We ran DFT-r2SCAN on MnCoSi (P-62m, no. 189) and found that its net magnetization is 1.43 μB/atom.
We ran DFT-r2SCAN on Gd3LuV4O16 (C222, no. 21) and found that its net magnetization is 0.29 μB/atom.
We ran DFT-r2SCAN on YTiIrO6 (C2/c) and found that its net magnetization is 0.00 μB/atom.
We ran DFT-r2SCAN on Rh14ZnAl (P4/mmm, no. 123) and found that its net magnetization is 0.00 μB/atom.